Simulation summary

Q: What does DFT (r2SCAN) give for triclinic Na<sub>4</sub>O(CO<sub>3</sub>) (space group P1)?
A: The carbon 2p occupation number per atom is 1.4, the occupied C 2p band center relative to the valence band maximum is -7.44 eV, the oxygen 2p occupation number per atom is 5.0 and the occupied O 2p band center relative to the valence band maximum is -3.37 eV.

Task: estimate the DFT (r2SCAN) result for monoclinic Zr<sub>2</sub>Co<sub>2</sub>Si (space group C2/c).
Answer: electric field gradient (EFG) V<sub>zz</sub> at zirconium nuclei 5.51 ×10²¹ V/m², asymmetry parameter of the electric field gradient at Zr 0.69, Zr quadrupolar coupling constant C<sub>Q</sub> (absolute value) 23.5 MHz, highest zero-field quadrupole resonance frequency of the Zr nuclei 6.54 MHz, electric field gradient (EFG) V<sub>zz</sub> at cobalt nuclei 2.60 ×10²¹ V/m² and asymmetry parameter of the electric field gradient at Co 0.32

Task: estimate the r2SCAN+rVV10 result for tetragonal CoMnTe<sub>2</sub> (space group P-4m2).
Answer: density of electronic states at ε<sub>F</sub> 0.34 per eV per atom

Q: What does DFT (r2SCAN) give for tetragonal Cu<sub>4</sub>Au<sub>3</sub>Ge (space group P4/mmm)?
A: The Cu 3d partial density of states at the Fermi level per eV per Cu atom is 0.10, the Au 5d partial density of states at the Fermi level per eV per Au atom is 0.076, the Ge 4s partial density of states at the Fermi level per eV per Ge atom is 0.096 and the Ge 4p partial density of states at the Fermi level per eV per Ge atom is 0.35.